At the r²SCAN with the coupling to phonons level, CaLa2In3 [P-3m1, No. 164] shows a γ (r2SCAN, with SOC correction if any) of 14.18 mJ/(mol K²).

According to r²SCAN with the coupling to phonons, D022 TiAl3 [I4/mmm] (spin-orbit: if heavy) has a γ (r2SCAN, with SOC correction if any) of 4.34 mJ/(mol K²).

According to r²SCAN with the coupling to phonons, MoAl4 [Cm, No. 8] has a γ (r2SCAN, with SOC correction if any) of 6.27 mJ/(mol K²).

At the Eliashberg theory (on r²SCAN's linear response, with PBEsol's spin-orbit correction) level, HfZnAl2 [P4/mmm, No. 123] shows a γ (r2SCAN, with SOC correction if any) of 2.61 mJ/(mol K²), an anisotropic Eliashberg Tc (r2SCAN, with any spin-orbit correction) of 0.0 K, an electron-phonon coupling constant λ of 0.19, a Tc from the isotropic Eliashberg equations using r2SCAN with any SOC correction applied of 0.0 K, a λep⟨(ħω)²⟩ in r²SCAN, including any correction for spin–orbit coupling of 130 meV² and a logarithmic average phonon frequency ω_log of 21.6 meV.

According to Eliashberg theory (on r²SCAN's linear response, with PBEsol's spin-orbit correction), Zr5GaSn3 [P63/mcm] has a γ (r2SCAN, with SOC correction if any) of 19.71 mJ/(mol K²), an anisotropic Eliashberg Tc (r2SCAN, with any spin-orbit correction) of 0.5 K, an electron-phonon coupling strength from r²SCAN with any correction for spin-orbit interaction of 0.43, a Tc from the isotropic Eliashberg equations using r2SCAN with any SOC correction applied of 0.4 K, an intrinsic London penetration depth from r²SCAN, with any correction for spin-orbit coupling of 87 nm and a clean-limit coherence length (r2SCAN, with any SOC correction) of 657 nm.

At the r²SCAN with the coupling to phonons level, Zr2As3Se [P4mm, No. 99] shows a γ (r2SCAN, with SOC correction if any) of 3.60 mJ/(mol K²).

According to Eliashberg theory (on r²SCAN's linear response, with PBEsol's spin-orbit correction), HfTiN2 [R-3m, No. 166] has a γ (r2SCAN, with SOC correction if any) of 6.59 mJ/(mol K²), an anisotropic Eliashberg Tc (r2SCAN, with any spin-orbit correction) of 11.5 K, an electron-phonon coupling constant λ of 0.80, an isotropic Eliashberg Tc of 10.6 K, a relative width of the superconducting gap distribution on the Fermi surface in r2SCAN, with any spin-orbit coupling correction of 48 % and an intrinsic London penetration depth from r²SCAN, with any correction for spin-orbit coupling of 38 nm.

At the r²SCAN with the coupling to phonons level, Nd2Zn15Ge2 [R-3m] shows a γ (r2SCAN, with SOC correction if any) of 14.55 mJ/(mol K²).

At the r²SCAN with the coupling to phonons level, Sr2Ni3Si2 [Pmma, No. 51] shows a γ (r2SCAN, with SOC correction if any) of 16.18 mJ/(mol K²).

According to r²SCAN with the coupling to phonons, TiNb2C2 [R-3m, No. 166] (spin-orbit: if heavy) has a γ (r2SCAN, with SOC correction if any) of 3.25 mJ/(mol K²).

At the r²SCAN with the coupling to phonons level, MoCuZn2 [P4/mmm, No. 123] (spin-orbit: if heavy) shows a γ (r2SCAN, with SOC correction if any) of 4.12 mJ/(mol K²).

According to r²SCAN with the coupling to phonons, SrCaZn3 [Cmcm, No. 63] (spin-orbit: if heavy) has a γ (r2SCAN, with SOC correction if any) of 13.79 mJ/(mol K²).